HfZrNbN3(010) surface (space group #44), 6.8 Å film by DFT-PBE -> computed electronic band gap 0.0 eV